Calculated properties

When PdAuCu2Sn2 (I4mm) is calculated with PET-OMAD-S (machine-learned potential), the lowest optical phonon at the zone centre (negative if imaginary) is 49.79 cm⁻¹.

When rhombohedral CoCu (R-3m, rhombohedral) is calculated with MEAM (force field), the lowest optical phonon at the zone centre (negative if imaginary) is 124.8 cm⁻¹.

When rhombohedral PtAg3Cu4 (R3m, rhombohedral) is calculated with EAM (force field), the lowest optical phonon at the zone centre (negative if imaginary) is 29.02 cm⁻¹.

When orthorhombic Ti2CuAl (Pmmm, orthorhombic) is calculated with PBEsol, the lowest optical phonon at the zone centre (negative if imaginary) is 158.3 cm⁻¹.

We ran MACE-MPA-0 (machine-learned potential) on orthorhombic AgPbSn (Fmmm, orthorhombic) and found that its lowest optical phonon at the zone centre (negative if imaginary) is 33.35 cm⁻¹.

When monoclinic HfTiAs2Br2 (Pm, monoclinic) is calculated with PBE+D3(BJ), the lowest optical phonon at the zone centre (negative if imaginary) is 80.89 cm⁻¹.

When monoclinic Cu6Zn (C2/m, monoclinic) is calculated with PET-OMat-S (machine-learned potential), the lowest optical phonon at the zone centre (negative if imaginary) is 94.39 cm⁻¹.

We ran PBE on rhombohedral GaAl4As3Sb2 (R3m, rhombohedral) and found that its lowest optical phonon at the zone centre (negative if imaginary) is 37.38 cm⁻¹.